According to HSE06 (relaxed in HSE06), an interstitial N2 molecule in amorphous In-Zn oxide (In:Zn = 1:3) (mean over sites beside voids) (remark: a learned potential made the glass; not checked against measurements; a lower hop is often missed; one hop doesn't show how mobile it is; the sites that gave a value needn't be typical) has a smallest site-to-site hopping barrier of N2 (one hop, charge 0) of 1.46 eV. At the hybrid DFT (HSE06) level, interstitial H in amorphous In-Sn oxide (In:Sn = 5:1) (mean over sites) (remark: a learned potential made the glass; not checked against measurements; in r2SCAN it would probably ionise first at most sites; a larger cell would probably lower r2SCAN's barrier at some sites) shows a lowest single-jump barrier, M–H → M′–H, charge -1 of 0.83 eV. According to HISS, the F-for-O substitution in amorphous In-Zn oxide with 1 In to every 1 Zn (mean over sites) (remark: a learned potential made the glass; not checked against measurements; a lower hop is often missed; one hop doesn't show how mobile it is; the sites that gave a value needn't be typical) has a lowest single-hop migration barrier of F, charge +1 of 1.91 eV. At the HSE06 (relaxed in HSE06) level, O vacancy in amorphous In–Al–Zn–O with a cation ratio In:Al:Zn of 3:1:2 (mean over sites) (remark: a learned potential made the glass; not checked against measurements) shows a lowest single-hop barrier, charge +2, vacancy moving of 0.63 eV. At the hybrid DFT (HSE06) level, oxygen vacancy (V_O) in amorphous indium gallium oxide with In:Ga = 1:2 (mean over 12 sites with 1 In + 2 Ga around the O site) (remark: a learned potential made the glass; not checked against measurements) shows a lowest single-hop barrier, charge +2, vacancy moving of 0.90 eV. At the HSE06 (relaxed in HSE06) level, O vacancy in amorphous In–Ga–Mg–O with a cation ratio In:Ga:Mg of 1:1:1 (mean over sites) (remark: a learned potential made the glass; not checked against measurements) shows a lowest single-hop barrier, charge +2, vacancy moving of 0.63 eV. At the HISS level, interstitial O in non-crystalline Ga-Zn oxide of metal ratio Ga:Zn = 1:2 (mean over sites) (remark: a learned potential made the glass; not checked against measurements; it may sooner change its charge at most sites; a lower hop is often missed) shows a lowest single-hop barrier (charge 0, the O-O bond passes to another pair of O) of 1.83 eV. According to hybrid DFT (HSE06), fluorine substituting for oxygen in amorphous Ga2O3 (mean over sites) (remark: a learned potential made the glass; not checked against measurements; a lower hop is often missed; one hop doesn't show how mobile it is) has a lowest single-hop migration barrier of F, charge +1 of 1.39 eV. At the DFT (r2SCAN) level, an O vacancy holding one H in amorphous In-La oxide (In:La = 5:1) (mean over sites) (remark: a learned potential made the glass; not checked against measurements; in r2SCAN it would probably ionise first at some sites) shows a min. single-hop energy barrier for hydroxyl formation from H bound to metal, charge state +1 of 1.23 eV and a lowest single-jump barrier, M–H → M′–H, charge +1 of 2.20 eV. At the HSE06 (relaxed in HSE06) level, amorphous InGaZnO4 (quenching rate = 270 K/ps) with one O atom replaced by F (mean over sites) (remark: a learned potential made the glass; not checked against measurements; a lower hop is often missed; one hop doesn't show how mobile it is) shows a lowest single-hop migration barrier of F, charge +1 of 1.32 eV. According to DD-PBE0, interstitial H in non-crystalline Sn-Zn oxide of metal ratio Sn:Zn = 1:1 (mean over sites) (remark: a learned potential made the glass; not checked against measurements) has a minimum activation energy for a single proton jump to another O, charge state +1 of 0.70 eV.